Calculated properties

formula, symmetry, method, absorption of a small sphere in water (400 to 700 nm) [μm²/μm³], absorption of a small sphere in water (700 to 1350 nm) [μm²/μm³]
SrHfCu10, "Pmmm, No. 47", DFT-r2SCAN, 25, 3.7